DFT results

(0001) face of ruthenium with 25% of its hcp hollows filled by oxygen in a 2×2 superstructure, surface Ru atom (bonded to 9 Ru, and to Zn of the adsorbate; 1.2 Å below the adsorbate-free surface's top heavy atom) beside reacted ZnEt2 (split into C2H5Zn (on Ru) and C2H5 (on Ru)), 0.57 nm⁻² coverage
functional: RPBE ΔSCF on r2SCAN+rVV10 geometries
remark: its lab check passed, but had no case like this; other products may be lower
core-level Ru 3d5/2 binding energy (from the Fermi level, calibrated to one measured line): 279.47 eV
core-level Ru 3d5/2 binding-energy shift (relative to the substrate's own line): -0.52 eV